First-principles data

With DFT-LDA, we obtain for ScIn₂Al₂N₅ (No. 12) a volume of 10.5 A^3/atom.
Calculations on Ga7AlN8 (P3m1) (+1% biaxial strain in the (0001) plane) with MACE-MPA-0 (machine-learned potential) yield a total energy per atom referenced to zero strain of 2.818 meV per atom and a mean in-plane normal stress in the tension-positive convention of 3.856 GPa.